* orthorhombic yttrium zirconium phosphide (YZrP) (Fmmm, No. 69): AM05 density of states N(E) averaged over approximately E_F ± 0.4 eV 0.804 states/eV per atom
* CoPtNi2 (F222): HSE06 density of states N(E) averaged over approximately E_F ± 0.4 eV 0.322 states/eV per atom, spin polarisation near the Fermi level -41.20 %, largest local magnetic moment (spin contribution) 2.331 μB
* monoclinic SrTaP2O8 (C2/m, No. 12), +2% (001) biaxial strain, out-of-plane dimension fixed: r²SCAN density of states N(E) averaged over approximately E_F ± 0.4 eV 0.304 states/eV per atom, energy difference ΔE with respect to the unstrained lattice 5.964 meV/atom, mean in-plane stress σ_∥ (positive = tensile) 3.383 GPa
* rhombohedral iridium telluride (Ir3Te8) (R-3, No. 148): HSE12s density of states N(E) averaged over approximately E_F ± 0.4 eV 0.303 states/eV per atom
* PtPd2 (P-3m1): r2SCAN-L density of states N(E) averaged over approximately E_F ± 0.4 eV 1.722 states/eV per atom
* orthorhombic barium indium germanide (BaInGe) (Pnma, No. 62): r²SCAN density of states N(E) averaged over approximately E_F ± 0.4 eV 0.299 states/eV per atom
* CdBiAs (P3m1): rMS-RPBEl density of states N(E) averaged over approximately E_F ± 0.4 eV 0.410 states/eV per atom
* tetragonal tantalum vanadium aluminum nitride (Ta2VAlN2) (P4/nmm, No. 129): r²SCAN density of states N(E) averaged over approximately E_F ± 0.4 eV 0.385 states/eV per atom